Computed values

crystal; symmetry; case; functional; remark; result
CaAg2Ge2; I4/mmm; r2SCAN structure; LAK + Boltzmann transport with a constant relaxation time; "the same calculation in r2SCAN missed its lab check on Hall coefficients for a constant mean free path; the mean Hall coefficient's sign depends on the scattering that is assumed"; "initial slope dρ_H/dB of the ordinary Hall resistivity for B ∥ a at 295 K (negative if electron-like) -1.46 ×10⁻¹⁰ m³/C; low-field ordinary Hall coefficient RH at 295 K for B ∥ c -0.470 ×10⁻¹⁰ m³/C; direction-averaged ordinary low-field Hall coefficient RH at 295 K (negative for electrons) -1.13 ×10⁻¹⁰ m³/C"
BaSb2; P21/m; r2SCAN-relaxed structure, b < a < c; r2SCAN with spin–orbit coupling + Boltzmann transport with a constant mean free path; "the same calculation in r2SCAN missed its lab check; without dispersion, so weakly bound layers or chains may lie too far apart; its Fermi surface is small, so slight doping could change this greatly"; direction-averaged ordinary low-field Hall coefficient RH at 295 K (negative for electrons) -209 ×10⁻¹⁰ m³/C
LiPdGa2; Fm-3m; crystal structure from r2SCAN; HSE06 + Boltzmann transport with a constant relaxation time; the same calculation in r2SCAN missed its lab check on Hall coefficients for a constant mean free path; ordinary Hall coefficient R0 in the weak-field limit at 295 K (negative for electron-like carriers) 1.29 ×10⁻¹⁰ m³/C
MnP-type PtGe; -; r2SCAN-relaxed structure, b < a < c; r2SCAN with spin–orbit coupling + Boltzmann transport with a constant mean free path; "the same calculation in r2SCAN missed its lab check; the mean Hall coefficient's sign depends on the scattering that is assumed"; "initial slope dρ_H/dB of the ordinary Hall resistivity for B ∥ a at 295 K (negative if electron-like) 0.559 ×10⁻¹⁰ m³/C; ordinary low-field Hall coefficient RH for B ∥ b at 295 K (negative for electrons) -3.47 ×10⁻¹⁰ m³/C; low-field ordinary Hall coefficient RH at 295 K for B ∥ c 0.704 ×10⁻¹⁰ m³/C; direction-averaged ordinary low-field Hall coefficient RH at 295 K (negative for electrons) -0.734 ×10⁻¹⁰ m³/C"
HfSiTe; P4/nmm; crystal structure from r2SCAN; r2SCAN + Boltzmann transport with a constant relaxation time; "this method missed its lab check on Hall coefficients for a constant mean free path; without dispersion, so weakly bound layers or chains may lie too far apart; so anisotropic that a polycrystal's value can lie far from the mean"; "initial slope dρ_H/dB of the ordinary Hall resistivity for B ∥ a at 295 K (negative if electron-like) -1.56 ×10⁻¹⁰ m³/C; low-field ordinary Hall coefficient RH at 295 K for B ∥ c 0.992 ×10⁻¹⁰ m³/C; direction-averaged ordinary low-field Hall coefficient RH at 295 K (negative for electrons) -0.712 ×10⁻¹⁰ m³/C"
BaPb3-type YAl3; -; crystal structure from r2SCAN; LAK + Boltzmann transport with a constant relaxation time; "the same calculation in r2SCAN missed its lab check on Hall coefficients for a constant mean free path; the mean Hall coefficient's sign depends on the scattering that is assumed"; "initial slope dρ_H/dB of the ordinary Hall resistivity for B ∥ a at 295 K (negative if electron-like) -0.851 ×10⁻¹⁰ m³/C; low-field ordinary Hall coefficient RH at 295 K for B ∥ c -7.68 ×10⁻¹⁰ m³/C; direction-averaged ordinary low-field Hall coefficient RH at 295 K (negative for electrons) -3.13 ×10⁻¹⁰ m³/C"
La5RuPb3; P63/mcm; crystal structure from r2SCAN; LAK + Boltzmann transport with a constant mean free path; "the same calculation in r2SCAN missed its lab check; the mean Hall coefficient's sign depends on the scattering that is assumed; so anisotropic that a polycrystal's value can lie far from the mean"; "initial slope dρ_H/dB of the ordinary Hall resistivity for B ∥ a at 295 K (negative if electron-like) -0.331 ×10⁻¹⁰ m³/C; low-field ordinary Hall coefficient RH at 295 K for B ∥ c 11.4 ×10⁻¹⁰ m³/C; direction-averaged ordinary low-field Hall coefficient RH at 295 K (negative for electrons) 3.58 ×10⁻¹⁰ m³/C"
Ba2Cd3Bi4; Cmce; after r2SCAN structural relaxation, unit cell with a < c < b; LAK + Boltzmann transport with a constant relaxation time; "the same calculation in r2SCAN missed its lab check on Hall coefficients for a constant mean free path; without dispersion, so weakly bound layers or chains may lie too far apart; the mean Hall coefficient's sign depends on the scattering that is assumed; may not be converged; so anisotropic that a polycrystal's value can lie far from the mean"; "initial slope dρ_H/dB of the ordinary Hall resistivity for B ∥ a at 295 K (negative if electron-like) -22.9 ×10⁻¹⁰ m³/C; ordinary low-field Hall coefficient RH for B ∥ b at 295 K (negative for electrons) -0.846 ×10⁻¹⁰ m³/C; low-field ordinary Hall coefficient RH at 295 K for B ∥ c -5.48 ×10⁻¹⁰ m³/C; direction-averaged ordinary low-field Hall coefficient RH at 295 K (negative for electrons) -9.74 ×10⁻¹⁰ m³/C"
Zr5Sn3; P63/mcm; crystal structure from r2SCAN; r2SCAN with spin–orbit coupling + Boltzmann transport with a constant mean free path; "the same calculation in r2SCAN missed its lab check; a component's sign depends on the scattering that is assumed"; "initial slope dρ_H/dB of the ordinary Hall resistivity for B ∥ a at 295 K (negative if electron-like) -1.28 ×10⁻¹⁰ m³/C; low-field ordinary Hall coefficient RH at 295 K for B ∥ c 10.8 ×10⁻¹⁰ m³/C; direction-averaged ordinary low-field Hall coefficient RH at 295 K (negative for electrons) 2.73 ×10⁻¹⁰ m³/C"
antiperovskite Y3SnC; -; crystal structure from r2SCAN; r2SCAN + Boltzmann transport with a constant relaxation time; this method missed its lab check on Hall coefficients for a constant mean free path; ordinary Hall coefficient R0 in the weak-field limit at 295 K (negative for electron-like carriers) -6.47 ×10⁻¹⁰ m³/C
PtSbS; P213; crystal structure from r2SCAN; PBEsol + Boltzmann transport with a constant relaxation time; "the same calculation in r2SCAN missed its lab check on Hall coefficients for a constant mean free path; the mean Hall coefficient's sign depends on the scattering that is assumed"; ordinary Hall coefficient R0 in the weak-field limit at 295 K (negative for electron-like carriers) -8.00 ×10⁻¹⁰ m³/C
RbAu4In2; I4/mcm; crystal structure from r2SCAN; r2SCAN with spin–orbit coupling + Boltzmann transport with a constant relaxation time; "the same calculation in r2SCAN missed its lab check on Hall coefficients for a constant mean free path; the mean Hall coefficient's sign depends on the scattering that is assumed; so anisotropic that a polycrystal's value can lie far from the mean"; "initial slope dρ_H/dB of the ordinary Hall resistivity for B ∥ a at 295 K (negative if electron-like) -2.11 ×10⁻¹⁰ m³/C; low-field ordinary Hall coefficient RH at 295 K for B ∥ c 9.54 ×10⁻¹⁰ m³/C; direction-averaged ordinary low-field Hall coefficient RH at 295 K (negative for electrons) 1.77 ×10⁻¹⁰ m³/C"